Simulation summary

formula; space group; case; functional; interstitial mercury binding energy [eV]; relaxation volume Ω_rel of an interstitial mercury atom [Å³]; change in total magnetic moment of the cell on adding one Hg atom [μ_B]
Cd4HgTe5; R3m, #160; Hg_{i}; r2SCAN+rVV10; -1.38; 25.9; 0.00